| crystal | space group | method | result |
|---|---|---|---|
| Y-Au-In compound Y2Au3In | #69 | r²SCAN | Y 4d projected DOS at the Fermi level (states/eV per Y atom) 0.70; Au 5d projected DOS at the Fermi level (states/eV per Au atom) 0.066; In 5s projected DOS at the Fermi level (states/eV per In atom) 0.040; In 5p projected DOS at the Fermi level (states/eV per In atom) 0.61 |
| rock-salt SnAs | Fm-3m | r²SCAN | g(EF) 0.31 per eV per atom |
| PmCuOS | #129 | r²SCAN | per-atom electron population of the occupied Pm(5d) states 1.4; barycentre of the filled part of the Pm 5d band referenced to the valence band edge Ev -4.05 eV; per-atom electron population of the occupied Cu(3d) states 9.8; barycentre of the filled part of the Cu 3d band referenced to the valence band edge Ev -2.08 eV; per-atom electron population of the occupied O(2p) states 4.8; barycentre of the filled part of the O 2p band referenced to the valence band edge Ev -3.53 eV |
| RbGdZnS3 | Cmcm | r2SCAN+rVV10 | calculated band gap 3.0 eV |